DFT results

According to r²SCAN, trigonal Ni1 Te2 Ti1 (P3m1) has a mass density of 6.08 g/cm³ and a cohesive energy of the solid of 4.21 eV/atom.

According to r2SCAN+rVV10, orthorhombic Bi2 Hf12 Pd1 Zn4 (Cmmm) has a mass density of 12.15 g/cm³, a cohesive energy of the solid of 5.33 eV/atom and a DOS at the Fermi level of 0.62 per eV per atom.